DFT results

rhombohedral PbGe4 [R-3m]
functional: r2SCAN meta-GGA
density: 6.359 g/cm³
mean distance to the nearest neighbour: 2.513 Å
lattice constant a: 3.926 Å
lattice constant c: 58.43 Å
mean distance from the Pb site to its 4 nearest neighbours: 3.472 Å